DFT results

Fr2MnF6 (Fm-3m, cubic) was studied in r²SCAN+U, where its 3d-projected electron count per Mn site in the occupied bands equals 4.6, its occupied Mn 3d band center relative to the valence band maximum equals -3.21 eV, its 2p-projected electron count per F site in the occupied bands equals 5.6 and its occupied F 2p band center relative to the valence band maximum equals -1.73 eV.

bcc Dy was studied in DFT-r2SCAN, where its reflectance trough wavelength equals 690 nm and its reflectance at the local minimum of the reflection spectrum equals 44 %.

Within DFT-r2SCAN, Sr2Rh2Cu15 (R-3m) is found to have a density of electronic states at εF of 0.48 per eV per atom.

Within DFT-r2SCAN, ScMg2Ag (I4/mmm) is found to have a volume of 20.6 Å³ per atom.